1. half-Heusler LiMgAs (111) surface: r2SCAN+rVV10 (remark: may be polar) specific surface energy 0.82 J/m^2
2. NiAs-type PtSb (space group P63/mmc), (0001) surface: DFT (PBE) specific surface energy 0.63 J/m^2
3. Ga1 Ir1 Sr1 (001) surface (space group P4/nmm): r2SCAN meta-GGA specific surface energy 0.43 J/m^2
4. PbGeTe2 (space group R3m), (10-14) surface: r2SCAN+rVV10 specific surface energy 0.34 J/m^2
5. Mo5 N6 (11-22) surface (space group P63/mcm): r2SCAN meta-GGA specific surface energy 2.67 J/m^2
6. AcPtP (space group P213), (111) surface: r2SCAN meta-GGA (remark: may be polar) specific surface energy 1.10 J/m^2
7. B3 C1 Nb3 (151) surface (space group Cmcm): r2SCAN meta-GGA specific surface energy 2.63 J/m^2
8. H1 N2 Ta6 (10-10) surface (space group P-31m): r2SCAN meta-GGA specific surface energy 2.62 J/m^2